In5Sb3Se3 (Pmm2, orthorhombic); r²SCAN; V/N: 34.3 A^3/atom
GaHf4PC2 (P-6m2, hexagonal); PET-MAD-S 1.6 (machine-learned potential); incompressibility: 156 GPa
RhPtAs (F-43m); r²SCAN; density of electronic states g(E) within roughly 0.2 eV on either side of the Fermi level: 0.724 states/eV per atom; ⟨vF⟩: 3.274 10⁵ m/s; isotropically averaged Drude plasma energy: 4.373 eV; ρ0λ averaged over transport directions: 13.52 10⁻¹⁶ Ω m²
AuNb2C (R-3m, rhombohedral); GGA-PBEsol; C13: 152.4 GPa; C33: 350.4 GPa; C44: 81.52 GPa; Poisson's ratio (Voigt–Reuss–Hill average): 0.310; longitudinal sound velocity vl (polycrystalline): 5.459 km s⁻¹; transverse sound velocity vt of the polycrystalline aggregate: 2.863 km s⁻¹